Simulation summary

B2GP-PLYP-D3(BJ)//ωB97X-D3(BJ) run on the gas-phase dissociative ionization e⁻ + GeHBr2 → GeHBr⁺ + Br + 2 e⁻ (remark: not checked against measurements) finished: minimum energy thermochemically required for the reaction at 0 K = 11.17 eV